DFT results

We ran r2SCAN on HSE06 geometries on a fluorine interstitial neighboring a manganese atom occupying a gallium lattice site (F_{i}–Mn_{Ga}) in hexagonal GaN (charge +2, spin 1/2, about Cs symmetry, nucleus: Ga with 4 N at 1.92 to 2.01 Å, 3.04 Å from the atom with the most spin, mean of 2 alike) (remark: may be spin-contaminated) and found that its nuclear quadrupole coupling constant (NQCC) of gallium-69 is 24.0 MHz and its ∫(ρ↑ − ρ↓) dV over the atom's Voronoi cell is 0.006 electrons.
We ran hybrid DFT (HSE06) on an iridium atom occupying a gallium lattice site (IrGa) in monoclinic Ga2O3 (charge +1, spin 1/2, on the Ga site with 6 O at a mean 2.00 Å, about Cs symmetry, nucleus: Ga with 4 O at 1.82 to 1.88 Å, 3.37 Å from the atom with the most spin, mean of 2 alike) (remark: the sign means little, as η is near 1) and found that its nuclear quadrupole coupling constant (NQCC) of gallium-69 is -21.4 MHz and its quadrupole asymmetry parameter is 0.98.